- amorphous SiO2 with 4.1 OH per nm², band of the rock of CH3 bonded to C (mixed with the C-C stretch of CH2 bonded to C and Si; wag of CH2 bonded to C and Si; one mode per cell) at the reacting site after the step O-H* + O-Si(nPr)Cl2* → (O)2Si(nPr)Cl* + HCl (earlier: Si(nPr)Cl3 binds at O-H and loses Cl as HCl), 1.5 nm² cell: GGA-PBEsol (remark: not checked against measurements; one small patch, and a learned potential made the glass; the product may have lower forms) surface-normal component of the infrared intensity per cell 0.3 km/mol